a learned potential gives intermetallic Na2Mg3Pb2 [Ibam] (pair: Mg Na) a cost of the cheapest exchange of two atoms by a learned potential, in cells that it relaxed and DFT didn't of 0.31 eV and a height of the lowest other order in the smallest cells, or in any if it lies clearly below the crystal, by a learned potential, in cells that it relaxed and DFT didn't of 21 meV per atom.